| compound | case | theory | remark | result |
|---|---|---|---|---|
| O at an interstitial site in low-density amorphous InGaZnO4, ρ = 5.24 g cm⁻³ | peroxide site, distances for charge 0: r(In–O_a) = 2.14, 2.15 Å, r(Zn–O_b) = 2.04 Å, r(In–O_b) = 2.28 Å, EC − EF = 0, ref. ½O2 | HISS | a learned potential made the glass; not checked against measurements, and a related check on crystals missed; one site in one model; includes a lasting rearrangement of the glass | formation energy of the defect in the -2 charge state -2.30 eV |
| NH adsorbed on the (110) facet of tetragonal-phase MoSi2 terminated by molybdenum and silicon | - | r²SCAN+rVV10//rev-vdW-DF2 | the same calculation in rev-vdW-DF2 missed its lab check | formation energy ΔEf with respect to gaseous NH3 and H2 -0.95 eV |